Formula, System, Functional, Remark, Binding energy per atom relative to isolated adatoms (positive = bound) [eV], E_b/n relative to isolated gas-phase atoms (positive = bound) [eV]
cluster of 2 Co atoms on the 2×1-reconstructed Si(100) surface with one Cl adsorbed on each dimer atom, "putative global minimum, including any reaction with the surface", HSE06+D3(BJ)//r2SCAN+rVV10, "the same calculation in r2SCAN+rVV10 missed its lab check; an atom lies within the surface; the lowest form lies wholly beneath the top layer; it reacts with the surface, and a lower structure may well be missing", 0.04, 2.50